First-principles data

Compound	Symmetry	Case	Theory	Remark	Effective vibrational quantum ħΩ at charge -2 along the generalized coordinate Q between charge states -2 and -3 [meV]	E_rel (q = -3, from the q = -2 geometry) [eV]	Electron–phonon coupling strength (Huang–Rhys factor) in charge state -3, from the geometry of charge state -2	Effective vibrational quantum ħΩ at charge -3 along the generalized coordinate Q between charge states -2 and -3 [meV]	PL FWHM (0 K, electron capture, initial charge -2) [eV]
monoclinic hafnium oxide	P21/c	Na incorporated on the Hf sublattice, spin state with total moment 1 μB for defect charge -2 and 0 μB for defect charge -3	HSE06 hybrid DFT	one charge is never the lowest (negative U); such values missed their lab check	29	1.68	50	30	0.62